Computed values

SrAg2Zn [#160], (11-20) slab, 4.5 Å thick film by HSE06 hybrid DFT -> density of electronic states g(E) within roughly 0.2 eV on either side of the Fermi level 0.279 states/eV per atom
NiAu4 [#87], (110) slab, 4.5 Å thick film by DFT (PBEsol) (remark: doubtful: the average over energy may be far from the value at the Fermi level itself, and can even change the other way) -> density of electronic states g(E) within roughly 0.2 eV on either side of the Fermi level 0.897 states/eV per atom
MgZrNi2, (110) slab, about 9 Å thick, with aluminum in place of the outermost magnesium by DFT (PBEsol) -> density of electronic states g(E) within roughly 0.2 eV on either side of the Fermi level 0.699 states/eV per atom
RhPt5 [#65], (100) slab, 3.9 Å thick film by HSE06 hybrid DFT (remark: doubtful) -> density of electronic states g(E) within roughly 0.2 eV on either side of the Fermi level 0.767 states/eV per atom